DFT results

formula  symmetry  system  functional  surface energy [J/m²]
WOF<sub>6</sub>(31-1) surface  Cm  -  r²SCAN+U+rVV10  0.1
GaZnGeN<sub>3</sub>(110) surface  C222<sub>1</sub>  -  r2SCAN meta-GGA  2.2
TaSe2  R-3m  (0001) surface  r²SCAN+rVV10  0.2
PbRa<sub>3</sub>O(01-15) surface  R-3  -  r2SCAN meta-GGA  0.1
MoNb<sub>4</sub>Ti<sub>2</sub>Hf(0001) surface  R-3m  -  GGA-PBEsol  2.4
Mg<sub>4</sub>GeP<sub>4</sub>(221) surface  P-43m  -  r2SCAN meta-GGA  0.4
CuBe2BS4  Pmn21  (110) surface  r2SCAN meta-GGA  0.6
trigonal ZnB4N4(0001) surface  P-3m1  -  r2SCAN meta-GGA  0.1